{"compound": "A15 Nb3Si", "system": "dilute limit of Pb doping", "method": "DFT (r2SCAN)", "enthalpy of dissolution per Pb atom [eV]": -0.12, "solution energy of Pb referenced to its chemical potential at saturation [eV]": -0.07, "ΔV_rel(Pb) [Å^3]": 11.2}
{"compound": "CoGe2", "space_group": "Cmce", "system": "dilute Pb solute", "method": "DFT (r2SCAN)", "enthalpy of dissolution per Pb atom [eV]": 1.46, "solution energy of Pb referenced to its chemical potential at saturation [eV]": 1.46, "ΔV_rel(Pb) [Å^3]": 11.5}
{"compound": "MnP-type PdSi", "system": "dilute limit of Pb doping", "method": "DFT (r2SCAN)", "enthalpy of dissolution per Pb atom [eV]": 1.35, "solution energy of Pb referenced to its chemical potential at saturation [eV]": 1.35, "ΔV_rel(Pb) [Å^3]": 12.3}
{"compound": "FeTiGe2", "space_group": "Pbam, No. 55", "system": "dilute limit of Pb doping", "method": "DFT (r2SCAN)", "enthalpy of dissolution per Pb atom [eV]": 1.36, "solution energy of Pb referenced to its chemical potential at saturation [eV]": 1.36, "ΔV_rel(Pb) [Å^3]": 10.3}
{"compound": "TiGe", "space_group": "Pnma, No. 62", "system": "dilute limit of Pb doping", "method": "DFT (r2SCAN)", "enthalpy of dissolution per Pb atom [eV]": 2.22, "solution energy of Pb referenced to its chemical potential at saturation [eV]": 2.22, "ΔV_rel(Pb) [Å^3]": 11.9}
{"compound": "AlFeSi2", "space_group": "Cmcm, No. 63", "system": "dilute limit of Pb doping", "method": "DFT (r2SCAN)", "enthalpy of dissolution per Pb atom [eV]": 2.73, "solution energy of Pb referenced to its chemical potential at saturation [eV]": 2.73, "ΔV_rel(Pb) [Å^3]": 11.7}
{"compound": "HfZr2N", "space_group": "Cmc21", "system": "dilute Pb solute", "method": "DFT (r2SCAN)", "enthalpy of dissolution per Pb atom [eV]": 0.49, "solution energy of Pb referenced to its chemical potential at saturation [eV]": 1.45, "ΔV_rel(Pb) [Å^3]": 1.2}